Simulation summary

DFT (LDA) predicts that InVP2Br2 (space group P-6m2) has a density of states within about 0.2 eV of the Fermi level of 0.574 states/eV per atom.
revPBE predicts that V2Se5 (space group I4/mmm) (at 2 GPa) has a density of states within about 0.2 eV of the Fermi level of 0.750 states/eV per atom.